Simulation summary

tetragonal ZnGa₂GeN₄ (space group No. 121) was studied in PET-MAD-S 1.6+D3(BJ) (machine-learned potential), where its V/N equals 11.2 A^3/atom. Within GGA-PBEsol, Zr2P2TeSe (space group Imm2) is found to have a maximum zone-centre phonon frequency ω_max of the modelled cell of 343.8 cm⁻¹. tetragonal MgScZnPt intermetallic (space group No. 99) was studied in DFT-LDA, where its density of states N(E) averaged over approximately EF ± 0.2 eV equals 0.525 states/eV per atom. Within HSE, Ti2ZnGe3 (space group Amm2) (-1% biaxial strain in the (100) plane) is found to have a density of states N(E) averaged over approximately EF ± 0.2 eV of 0.363 states/eV per atom, a total energy per atom referenced to zero strain of 2.242 meV atom⁻¹ and a mean in-plane stress σ∥ (positive = tensile) of -2.343 GPa. Within DFT-LDA, trigonal zirconium selenide (Zr₂Se) (space group No. 164) (on the lattice of Zr2S) is found to have a softest optical mode frequency at q = 0 (negative if unstable) of 152.4 cm⁻¹. Cu3Au-type PtNi₃ (-1% biaxial strain in the (110) plane) was studied in PET-OMat-S (machine-learned potential) (remark: without LO-TO splitting), where its ω_max(Γ) equals 264 cm⁻¹. tetragonal B₃As₂Sb (space group No. 119) (at 10 GPa) was studied in GLLB-SC, where its computed smallest direct gap equals 1.191 eV. Within r2SCAN+rVV10, Mg2HgI6 (space group C2/m) is found to have a V/N of 35.1 A^3/atom. Within vdW-DF-cx, hexagonal Mg₃Ir₂RhGa₃ intermetallic (space group No. 189) is found to have a V/N of 15.7 A^3/atom. hexagonal zirconium dialuminide (ZrAl₂) (space group No. 191) was studied in HSE12s, where its V/N equals 17.9 A^3/atom. Within DFT-LDA, Mg4STe3 (space group Cm) (+2% biaxial strain in the (001) plane) is found to have a computed E_gap of 1.79 eV. Within GGA-PBEsol, orthorhombic CdLuNO (space group No. 51) (on the lattice of MgLuNO) (remark: doubtful) is found to have a static relative permittivity of 13.3. Within HSE, tetragonal MnRh₂Al₃ intermetallic (space group No. 123) (+1.5% biaxial strain in the (001) plane) is found to have a computed E_gap of 0.00 eV. Within r²SCAN, trigonal lead chromium oxide (PbCr₂O₆) (space group No. 162) is found to have a net magnetization of 0.24 μB per atom. Within HSE, rhombohedral Au₂CuSb₂Sn (space group No. 160) is found to have a computed E_gap of 0.00 eV. Within optB88-vdW, trigonal Sn₃S₂Se₄ (space group No. 156) (remark: doubtful: it includes the strain energy of another functional's geometry) is found to have a ΔHf of -0.38 eV atom⁻¹. orthorhombic magnesium gold boride (MgAu₃B) (space group No. 38) (on the lattice of MgRh3B) was studied in r²SCAN, where its average nearest-neighbor distance equals 2.105 Å and its mean distance between the Au site and its first-shell neighbors equals 2.073 Å. Within GGA-PBEsol, tetragonal HfCdGa₂ intermetallic (space group No. 123) is found to have a softest optical mode frequency at q = 0 (negative if unstable) of 100.6 cm⁻¹. monoclinic barium thallium indium arsenide (Ba₄Tl₃InAs₄) (space group No. 8) was studied in HSE, where its computed E_gap equals 1.14 eV. Within HSE, rhombohedral strontium magnesium telluride (Sr₄MgTe₅) (space group No. 166) is found to have a computed E_gap of 2.41 eV. Within r²SCAN, tetragonal copper palladium nickel germanide (CuPdNi₂Ge₂) (space group No. 99) is found to have a mass density of 8.951 g cm⁻³, an average nearest-neighbor distance of 2.395 Å, a lattice parameter a of 3.670 Å, a cell length c of 5.958 Å and a mean bond length between the Cu site and its 13 nearest neighbours of 2.824 Å. monoclinic Ge₂BiSbSe₅ (space group No. 8) was studied in HSE, where its computed smallest direct gap equals 0.511 eV. Within r²SCAN, trigonal calcium osmium ruthenium oxide (CaOsRuO₆) (space group No. 149) (remark: doubtful) is found to have an average electron effective mass of 3.08 m_0. Within PBEsol+DMFT, orthorhombic ZrVNb₂ intermetallic (space group No. 44) is found to have a computed E_gap of 0.00 eV. Within r²SCAN, tetragonal AlGa₂PAs₂ (space group No. 119) (+1% uniaxial strain along [100]) is found to have a softest optical mode frequency at q = 0 (negative if unstable) of 88.54 cm⁻¹, a mean electronic dielectric constant ε∞ of 9.658 and a directionally averaged long-wavelength refractive index of 3.108. Within M06-SX, tetragonal indium aluminum antimonide (InAlSb₂) (space group No. 115) (at 1 GPa) is found to have a computed E_gap of 1.47 eV. Within HSE, tetragonal ScRhAu₂ intermetallic (space group No. 123) (-1.5% uniaxial strain along [110]) (remark: without LO-TO splitting) is found to have an ω_max(Γ) of 222 cm⁻¹. Within MACE-MPA-0+D3(BJ) (machine-learned potential), trigonal Ba₃P₂O₂S₆ (space group No. 164) is found to have a single-crystal elastic constant C44 of 16.44 GPa, a ν (Hill average) of 0.378, a polycrystalline longitudinal sound velocity of 3.720 km s⁻¹, a transverse acoustic velocity vT in polycrystalline form of 1.646 km s⁻¹ and an elastic Debye temperature θD of 190.8 K. Be4GeSn (space group R-3m) was studied in r²SCAN, where its density of states N(E) averaged over approximately EF ± 0.2 eV equals 0.132 states/eV per atom. Within HSE, tetragonal strontium cadmium bismuth fluoride (SrCdBiF) (space group No. 129) (+2% uniaxial strain along [110], other dimensions held) is found to have a computed smallest direct gap of 0.830 eV, a total energy per atom referenced to zero strain of 2.020 meV atom⁻¹ and an applied uniaxial stress (σ > 0 for tension) of 1.267 GPa. orthorhombic aluminium vanadate (AlVO₄) (space group No. 63) was studied in PET-OMAD-S (machine-learned potential) (remark: without LO-TO splitting), where its ω_max(Γ) equals 971 cm⁻¹. trigonal Ba₂Ag intermetallic (space group No. 164) was studied in HISS+SOC, where its V/N equals 54.6 A^3/atom.